1. SiH2I2 adsorbed on bare hexagonal La2O3(0001), coverage 0.83 per nm², reacted: split into SiH2I (on La and O) and I (on La), 1 I-Si bond opened: HSE06-D3//r²SCAN+rVV10 (remark: not checked against measurements; other products may be lower) adsorption energy of the reacted state relative to the gas-phase molecule (negative if exothermic) -3.27 eV